First-principles data

formula & case & functional & remark & s-projected atomic spin population (PAW sphere) [electrons] & p component of the local spin magnetization in the PAW sphere [electrons] & atomic d spin population ρ$_d$ within the PAW radius [electrons] \\
\hline
amorphous InGaZnO$_4$ & In atom (neighbours O at 2.05, 2.10, 2.11, 2.25, 2.33 and 2.64 Å; nearest metal Zn at 3.12 Å; 3.57 Å from the defect) at interstitial H (charge 0; as H on metal; nearest metals Zn at 1.7 Å, Zn at 2.7 Å, Zn at 2.8 Å, Ga at 2.9 Å and Zn at 3.0 Å) & HSE06 on r2SCAN geometries & a learned potential made the glass; this form is never the stable one in HSE06 & -0.001 & -0.001 & 0.000 \\